Simulation summary

YNi2In4 (I4/mmm, No. 139) by DFT-r2SCAN => electron-phonon resistivity at 300 K 65.5 μΩ·cm